Computed values

RPBE run on V3MoCo4Si4 (P-43m) (remark: doubtful) finished: density of states within about 0.4 eV of the Fermi energy = 0.430 states/eV per atom